structurally distorted (100)-oriented cubic TaN with a bare surface, surface Ta atom (bonded to 5 N, and to Cl of the adsorbate; 0.7 Å below the adsorbate-free surface's top heavy atom; one of 2 alike) beside intact adsorbed MoO2Cl2, coverage = 0.65/nm2 / r²SCAN+rVV10 (remark: the thin slab distorts; the surface is metastable, as it has a lower form) / min. Ta-N bond distance: 2.14 Å / longest Ta–N bond: 2.28 Å / Ta(surface)-Cl(adsorbate) bond distance: 2.51 Å
IGZO [P2/m, monoclinic], V_O–Mg_Zn center, ordered cations, at the O site with nearest neighbours 3 In + 1 Zn (d_avg = 2.12 Å), spin moment 0 μB in the +2 charge state and 1 μB in the +1 charge state / hybrid DFT (HSE06) (remark: one charge is never the lowest (negative U); the pair isn't bound at some charges; from an extrapolated curve; such barriers missed their lab check, and real ones can be far lower) / classical electron capture barrier at charge +2 from the configuration coordinate diagram: 0.07 eV / Marcus activation energy for electron capture by the defect in charge state +2: 0.08 eV / hole capture barrier from Marcus theory (initial charge state +1): 0.72 eV
gaseous SiHF2Br⁺, doublet, cation of: bromodifluorosilane / ωB97X-D3(BJ) / zero-point energy: 0.425 eV / lowest harmonic vibrational frequency: 68 cm⁻¹ / ω_max (harmonic): 2409 cm⁻¹
wurtzite Al0.67Sc0.33N doped with 12.5% Y on the cation sites, zero external stress, random alloy modelled by one Al26Sc16Y6N48 SQS, no domain walls / r²SCAN+rVV10 (remark: not checked against measurements) / piezoelectric modulus e33: 2.82 C/m2 / piezoelectric modulus e31: -0.80 C/m2 / piezoelectric modulus e15: -0.24 C/m2 / e31,f piezoelectric coefficient of a substrate-clamped film: -2.82 C/m2
dissociative ionization of gas-phase SF4Cl by electron impact to give SF4⁺ + Cl + 2e⁻ / B2GP-PLYP-D3(BJ)//ωB97X-D3(BJ) (remark: not checked against measurements) / minimum energy thermochemically required for the reaction at 0 K: 11.86 eV
gaseous FeF(CO)4⁻, singlet, anion of: tetracarbonylfluoroiron / ωB97X-D3(BJ) / Fe partial atomic charge (Hirshfeld): -0.11 e / F partial atomic charge (Hirshfeld): -0.39 e / minimum Hirshfeld charge on a single CO ligand: -0.13 e / most positive Hirshfeld charge on a single CO ligand: -0.12 e
the reaction Mo(C6H6)2* → Mo(cyclo[CCHCHCHCHCH])(C6H6)* + H* on Mo(110) precovered with 4.6 H per nm², 1.75 nm² cell / harmonic transition-state theory on RPBE//rev-vdW-DF2 (remark: may be too fast, as any rise to the separated fragments isn't counted) / lg(k_fwd/s⁻¹) at 200 °C: 5.8 / lg(k_fwd/s⁻¹) at 300 °C: 7.0 / lg(k_fwd/s⁻¹) at 400 °C: 7.9
gaseous TeHPh, name: hydrido(phenyl)tellurium / binary-encounter-Bethe (BEB) theory on Hartree-Fock orbitals with an ωB97M-V threshold (remark: not checked against measurements) / total electron ionization (EI) cross-section maximum: 18.0 Å² / electron energy E_max at peak ionization cross section: 66 eV
gas-phase dissociative ionization e⁻ + SnMeBr2 → SnMeBr⁺ + Br + 2 e⁻ / CCSD(T)//ωB97X-D3(BJ) (remark: not checked against measurements) / minimum energy thermochemically required for the reaction at 0 K: 10.42 eV
amorphous indium gallium oxide with an atomic In:Ga ratio of 1:5, Ga atom (bonded to 4 O and 1 H; to 5 O without the defect; 1.89 Å from the defect) at an O vacancy holding one H (charge -1; as H on metal; the missing O was bonded to 3 Ga; nearest metals Ga at 1.6 Å, In at 1.8 Å, Ga at 2.1 Å, Ga at 3.1 Å and Ga at 3.4 Å) / LAK on r²SCAN geometries (remark: such values missed their lab check; a learned potential made the glass; metals trap two of the electrons, and in HSE06 such forms are almost never as stable as charge +1) / C_Q(⁷¹Ga): -27.5 MHz
the reaction O2* → 2 O* on Al/Rh-terminated RhAl(110) / harmonic transition-state theory on RPBE//rev-vdW-DF2 (remark: it probably has a faster way to split) / lg(k_fwd/s⁻¹) at 200 °C: 12.7 / lg(k_fwd/s⁻¹) at 300 °C: 12.7 / lg(k_fwd/s⁻¹) at 400 °C: 12.8 / log10(k_rev/s⁻¹) at 300 °C, per site at unit coverages: -24.5 / log10 of the reaction probability per incident gas molecule at 300 °C: 0.0
an isolated pair of neutral Fe and Ir atoms, lowest electronic state found, classical scattering by the repulsive part of the potential, by centre-of-mass energy / scalar-relativistic r²SCAN (remark: not checked against measurements) / elastic momentum-transfer cross section Qm at 100 eV: 4.00 Å² / elastic momentum-transfer cross section Qm at 300 eV: 2.66 Å² / elastic momentum-transfer cross section Qm at 1000 eV: 1.57 Å² / elastic momentum-transfer cross section Qm at 3000 eV: 0.877 Å²
Cu2O(100) with a bridging OH density of 5.6 nm⁻², as a model of the native oxide on Cu, reaction Mo(cht)(CO)3 → C10H7MoO3* + H* (by C-H scission; Mo(cht)(CO)3 = tricarbonyl(cycloheptatriene)molybdenum), supercell area 1.43 nm², p_gas = 10 Pa / transition-state theory on rev-vdW-DF2//r²SCAN+rVV10 (remark: this method missed its lab check on sticking probabilities; a by-product's leaving isn't counted; the product can fall back, so it assumes a further step that takes 1 s; with estimated vibrations) / lg(r_net / s⁻¹) per site, competing pathways excluded, T = 150 °C: -21.1 / lg(r_net / s⁻¹) per site, competing pathways excluded, T = 250 °C: -20.0 / lg(r_net / s⁻¹) per site, competing pathways excluded, T = 350 °C: -19.2 / lg(r_net / s⁻¹) per site, competing pathways excluded, T = 450 °C: -18.7
gas-phase dissociation In(OSiH3)⁺ → In + SiH3O⁺ (rearranged) / ωB97M-V//ωB97X-D3(BJ) (remark: not checked against measurements) / fragmentation energy at 0 K: 1.20 eV
amorphous phase of In-Ga-Zn-O with 2:1:3 cation stoichiometry, Ga atom (neighbours O at 1.84, 1.85 and 1.86 Å; H at 1.61 Å; nearest metal In at 3.03 Å; 1.61 Å from the defect) at an O vacancy holding two H (charge 0; as two H on metals; the missing O was bonded to 1 In, 1 Ga and 2 Zn; nearest metals Ga at 1.9 Å, Zn at 2.1 Å, Zn at 2.1 Å, In at 2.4 Å and Zn at 3.3 Å) / DFT (r2SCAN) (remark: not checked against measurements; a learned potential made the glass; with the core hole its sign may differ) / Ga 1s XPS binding energy shift (initial-state approximation) referenced to the mean of all Ga sites in the defect-free film: 0.32 eV / defect-induced initial-state shift in the Ga 1s binding energy of the same atom: 0.23 eV
Re(0001) with 8.6 F per nm² on its terrace, etch step *ReF3 + *F → ReF4(g) (the Re is an adatom, and takes F from the terrace), 1.05 nm² cell / r²SCAN+rVV10 (remark: not checked against measurements; the open-shell product is less sure) / effective barrier including desorption, defined as the largest rise from any state to a later state: 3.94 eV